First-principles data

crystal & space group & functional & result \\
\hline
BrCl$_6$Ru & C2/c, monoclinic & r²SCAN+rVV10 & site-averaged Ru spin moment (incl. induced contributions) 3 μB \\
HfMnO$_6$Sr$_2$ & C2/m, monoclinic & r²SCAN+U & site-averaged Mn spin moment (incl. induced contributions) 3 μB \\